Computed values

Q: What does r²SCAN give for Fe3Co6NiPd5 [Cm] (remark: doubtful: it includes the strain energy of another functional's geometry)?
A: The formation energy referenced to the R3m phases of FeCo2Ni2 and FeCo2Pd2 is 15.85 meV/atom.

Task: estimate the EAM (force field) result for Fe3Co6Ni2Pd4 [Cm] (remark: doubtful).
Answer: formation energy referenced to the R3m phases of FeCo2Ni2 and FeCo2Pd2 10.57 meV/atom